CsLi2Sb in Pmmn, #59
functional: rMS-RPBEl
remark: doubtful: the cell isn't fully relaxed
average electron effective mass: 0.27 m₀

AuScO2 in R-3m, #166
functional: r2SCAN meta-GGA
average electron effective mass: 0.63 m₀

BaBeSnO4 in Cm, #8
functional: DFT (PBEsol)
average electron effective mass: 0.45 m₀

BaGaNbO5 in C2/c, #15
functional: vdW-DF-cx
average electron effective mass: 0.94 m₀